Calculated properties

* Ru7B3 [P63mc, no. 186], +2% (10-10) biaxial strain, out-of-plane dimension fixed: DFT-r2SCAN density of states within about 0.4 eV of the Fermi level 0.866 states/eV per atom, energy relative to the unstrained cell 18.68 meV/atom, mean in-plane stress, positive in tension 12.58 GPa
* V4GaTe8 [F-43m, no. 216]: DFT-PBEsol density of states within about 0.4 eV of the Fermi level 0.469 states/eV per atom, spin polarisation near the Fermi level -26.47 %, largest spin moment on one atom 1.280 μB